[CCSD(T) embedded in RPA+] bixbyite In₂O₃, vacancy-mediated Ge diffusion on the In sublattice, charge state -2 (remark: this method missed its lab check): energy barrier for migration in three dimensions = 2.20 eV